With r2SCAN meta-GGA, we obtain for NbNF in I41md a density of 4.78 g/cm³, an energy above competing phases of 406 meV/atom and a cohesive energy of 5.72 eV/atom. With r²SCAN+rVV10, we obtain for zirconium tritelluride in P2_1/m a density of 6.67 g/cm³, an energy above competing phases of -16 meV/atom, a cohesive energy of 4.20 eV/atom and a states at Fermi level of 0.297 per eV per atom. When it is measured, the density is 6970 kg/m³. Calculations on Cu3Ga2VO6 in C2/m with r²SCAN+U yield a density of 5.93 g/cm³ and an energy above competing phases of 19 meV/atom. Calculations on Ti4As3 in I-43d with GGA-PBEsol yield a density of 6.32 g/cm³, an energy above competing phases of 6 meV/atom and a states at Fermi level of 0.82 per eV per atom. With r2SCAN meta-GGA, we obtain for WSi2N4 in P6_3/mmc a density of 6.71 g/cm³, an energy above competing phases of -74 meV/atom and a cohesive energy of 6.32 eV/atom. With r2SCAN meta-GGA, we obtain for V7CrFe8Sb8 in F-43m a density of 7.42 g/cm³, an energy above competing phases of 88 meV/atom, a cohesive energy of 4.00 eV/atom and a states at Fermi level of 0.55 per eV per atom. Calculations on BiCuOTe in P4/nmm with r2SCAN meta-GGA yield a density of 8.83 g/cm³, an energy above competing phases of 23 meV/atom, a cohesive energy of 3.41 eV/atom and a states at Fermi level of 0.02 per eV per atom. Calculations on Mn2PtO6 in P42/mnm with r²SCAN+U yield a density of 7.57 g/cm³ and an energy above competing phases of 6 meV/atom. With r²SCAN+rVV10, we obtain for Cs2Sb3 in Fmmm a density of 4.45 g/cm³, an energy above competing phases of 13 meV/atom and a cohesive energy of 2.49 eV/atom. Calculations on Cu2BeSnTe4 in I-4 with r²SCAN+rVV10 yield a density of 5.96 g/cm³, an energy above competing phases of 15 meV/atom and a cohesive energy of 3.43 eV/atom. With r2SCAN meta-GGA, we obtain for MgTiTaN3 in P-6m2 a density of 8.14 g/cm³, an energy above competing phases of 54 meV/atom, a cohesive energy of 6.29 eV/atom and a states at Fermi level of 0.36 per eV per atom. With r²SCAN+D4, we obtain for lutetium tritelluride in Cmcm a density of 7.90 g/cm³, an energy above competing phases of 44 meV/atom and a states at Fermi level of 0.20 per eV per atom. Calculations on SrCu2Al2Si in Cmmm with GGA-PBEsol yield a density of 4.85 g/cm³ and a states at Fermi level of 0.28 per eV per atom. With r²SCAN+U, we obtain for MgNi2O4 in P4122 a density of 4.92 g/cm³ and an energy above competing phases of 40 meV/atom. Calculations on MnFe in Pm-3m with r2SCAN meta-GGA yield a density of 7.26 g/cm³, an energy above competing phases of 133 meV/atom, a cohesive energy of 3.81 eV/atom and a states at Fermi level of 0.52 per eV per atom. Calculations on Ti2Al2N in P-3m1 with r²SCAN+D4 yield a density of 4.01 g/cm³, an energy above competing phases of 129 meV/atom and a states at Fermi level of 0.66 per eV per atom. With r²SCAN+rVV10, we obtain for As2TeO8 in Cc a density of 5.16 g/cm³, an energy above competing phases of 33 meV/atom and a cohesive energy of 4.00 eV/atom. Calculations on Na2Sn2Br3Cl3 in R3 with r²SCAN+rVV10 yield a density of 3.42 g/cm³, an energy above competing phases of 50 meV/atom and a cohesive energy of 3.13 eV/atom. With HSE06 hybrid DFT, we obtain for K8Bi3Ta5O24 in R3 a density of 5.77 g/cm³ and an energy above competing phases of 34 meV/atom. With r²SCAN+U, we obtain for calcium chromite spinel a density of 4.21 g/cm³ and an energy above competing phases of 67 meV/atom. Experimentally, CaCr2O4 (phase not stated) has a density of 4.8 g/cm³ (pycnometry). With r²SCAN+rVV10, we obtain for K2AsP in P2_12_12_1 a density of 2.66 g/cm³, an energy above competing phases of 8 meV/atom and a cohesive energy of 2.68 eV/atom. Calculations on YTiO3 in P-1 with r²SCAN+U yield a density of 4.86 g/cm³ and an energy above competing phases of 102 meV/atom. With GGA-PBEsol, we obtain for Ni3H2Se in I4/mmm a density of 7.24 g/cm³, an energy above competing phases of 10 meV/atom and a states at Fermi level of 0.56 per eV per atom. With r²SCAN+rVV10, we obtain for Ni3AlTe2 in P63/mmc a density of 7.03 g/cm³, an energy above competing phases of 21 meV/atom, a cohesive energy of 4.28 eV/atom and a states at Fermi level of 0.62 per eV per atom. With r2SCAN meta-GGA, we obtain for ZnPt3O4 in P-43n a density of 12.65 g/cm³, an energy above competing phases of 170 meV/atom, a cohesive energy of 4.34 eV/atom and a states at Fermi level of 0.32 per eV per atom. Calculations on HfV2O6 in C2/m with r²SCAN+U yield a density of 5.10 g/cm³ and an energy above competing phases of 57 meV/atom. With r²SCAN+rVV10, we obtain for Ca3AgHgN3 in I4mm a density of 5.80 g/cm³, an energy above competing phases of 141 meV/atom, a cohesive energy of 3.68 eV/atom and a states at Fermi level of 0.17 per eV per atom. Calculations on ZnAu2O4 in C2/m with r2SCAN meta-GGA yield a density of 10.03 g/cm³, an energy above competing phases of -38 meV/atom and a cohesive energy of 3.42 eV/atom. Calculations on Ag2InGaTe2Se2 in C2 with r2SCAN meta-GGA yield a density of 5.76 g/cm³, an energy above competing phases of 24 meV/atom and a cohesive energy of 3.01 eV/atom. With GGA-PBEsol, we obtain for ZrSn2O6 in P4_2/mnm a density of 6.32 g/cm³ and an energy above competing phases of 52 meV/atom. With r²SCAN+rVV10, we obtain for KSbSe2 in C2/c a density of 4.12 g/cm³ and a cohesive energy of 3.09 eV/atom. With r2SCAN meta-GGA, we obtain for RaSc2O4 in Pnma a density of 6.48 g/cm³, an energy above competing phases of 101 meV/atom and a cohesive energy of 6.42 eV/atom.